When USb2O6 in C2/m is calculated with HSE06+D3(BJ), the theoretical smallest direct gap is 2.621 eV and the hole mass (harmonic mean over directions) is 0.797 m_e. When CsAsF₄ in C2, #5 is calculated with HSEsol+SOC, the theoretical smallest direct gap is 6.241 eV. We ran r2SCAN on the SrAs (100) surface in Immm, #71 (film 11.4 angstroms in thickness) and found that its theoretical smallest direct gap is 0.574 eV. When a (111) thin film of Mg₈SiSn₃ (around 12 angstroms thick, outermost magnesium swapped out for zinc) is calculated with HSE06, the theoretical smallest direct gap is 0.189 eV. We ran HSE12s on Rb₅Cl₄I in C2/m, #12 and found that its theoretical smallest direct gap is 4.948 eV. We ran HISS on a (101̄0) thin film of Rb₂AgRhCl₆ (~12 Å thick, indexed on the ordered crystal's axes, outermost Rb replaced by Cs) and found that its theoretical smallest direct gap is 3.771 eV. We ran r2SCAN+SOC on the Pb₂HgS₃ (100) surface in C2/m, #12 (film 6.0 angstroms in thickness) (remark: doubtful: the gap is so narrow that the bands may be crossed or inverted) and found that its theoretical smallest direct gap is 0.099 eV. When TaN in I4₁md, #109 is calculated with r2SCAN, the theoretical smallest direct gap is 1.069 eV. When a free-standing 2D crystal of SnGeSe₄ in C2/c, #15 (1-layer-thick film) is calculated with HSE12, the theoretical smallest direct gap is 1.415 eV. When half-Heusler VRuSb in F4̄3m, #216 is calculated with GW (G0W0 from r2SCAN), the theoretical smallest direct gap is 1.508 eV. Experimentally, bulk YCuOSe (P4/nmm) has an optical gap of 2.58 eV (polycrystal, bulk). We ran HISS on the YCuOSe (100) surface in P4/nmm, #129 (film 3.8 angstroms in thickness) and found that its theoretical smallest direct gap is 2.344 eV. When the Cs₂TeCl₄Br₂ (100) surface in I4/mmm, #139 (film 3.8 angstroms in thickness) is calculated with HISS, the theoretical smallest direct gap is 3.796 eV. When the Mg₂SeTe (110) surface in P4/mmm, #123 (film 8.6 angstroms in thickness) is calculated with HSE06, the theoretical smallest direct gap is 1.918 eV. We ran HSE06 on KCN in Pmmn and found that its theoretical smallest direct gap is 7.200 eV. We ran rMS-RPBEl on FrAsSe3 in P21 and found that its theoretical smallest direct gap is 1.728 eV. We ran PBEsol on the Sr₂Sc₂O₅ (010) surface in C2/m, #12 (film 4.1 angstroms in thickness) and found that its theoretical smallest direct gap is 2.901 eV. When InGaAl₂P₄ in I4̄2m, #121 is calculated with HSE12, the theoretical smallest direct gap is 2.678 eV. We ran HSE06 on the FrRbCu₂Te₂ (010) surface in Cm, #8 (film 4.3 angstroms in thickness) and found that its theoretical smallest direct gap is 2.404 eV. When the (100) surface of K2HgGeSe4 in I-42m (7.9 Å film) is calculated with HISS, the theoretical smallest direct gap is 3.424 eV. We ran PBEsol on CsHg₂GaSe₄ in I222, #23 and found that its theoretical smallest direct gap is 1.292 eV. We ran PBEsol on the Ba₂MgSO₆ (110) surface in Fm3̄m, #225 (film 8.2 angstroms in thickness) and found that its theoretical smallest direct gap is 1.148 eV. When a sheet of InGa5Se2S4 in Cm (2 layers) is calculated with LDA, the theoretical smallest direct gap is 1.483 eV. We ran r2SCAN on a free-standing 2D crystal of W₂SeTe₃ in P2/m, #10 (1-layer-thick film) and found that its theoretical smallest direct gap is 1.275 eV. When a (11-20) film of RbNaTlBi (about 11 Å thick (on the ordered crystal's own axes)) is calculated with PBEsol, the theoretical smallest direct gap is 0.745 eV. When the CuAl₂AsSe₂ (100) surface in I4̄m2, #119 (film 3.9 angstroms in thickness) is calculated with HSE12, the theoretical smallest direct gap is 2.129 eV. When the (10-10) surface of Be3ZnCd2Se3Te3 in P31m (18.3 Å film) is calculated with sX-LDA, the theoretical smallest direct gap is 2.256 eV. When a (001) film of Tl2ZrBr6 (about 12 Å thick (on the ordered crystal's own axes), with Cl for the outermost Br) is calculated with r2SCAN, the theoretical smallest direct gap is 2.986 eV. We ran HSEsol on a (001) thin film of Ca₂CdO₃ (approx. thickness: 10 Å, orientation: {110} (parent cubic basis), substitution: Sr for outermost Ca) and found that its theoretical smallest direct gap is 2.305 eV. We ran BEEF-vdW on the (001) surface of MgCd2S3 in Immm (11.3 Å film) and found that its theoretical smallest direct gap is 0.618 eV. When Ga4Se3S in Cm is calculated with LDA, the theoretical smallest direct gap is 0.917 eV. We ran r2SCAN on the Cs₂SnCl₂At₂ (100) surface in I4/mmm, #139 (film 5.6 angstroms in thickness) and found that its theoretical smallest direct gap is 2.880 eV. When Sr2SbBr in I41/amd is calculated with HISS+SOC, the theoretical smallest direct gap is 1.838 eV.